Calculated properties

With HISS, we obtain for F_O in low-density a-InGaZnO4 (5.24 g/cm³) (at an O site originally bonded to Ga at 1.82 Å, In at 2.15 Å, In at 2.19 Å) (remark: a learned potential made the glass; not checked against measurements; one site in one model) a Fermi level, counted upwards from the conduction band minimum, at which the ion takes two electrons and parts into a neutral O vacancy and a distant ion (charge +1) of 0.35 eV.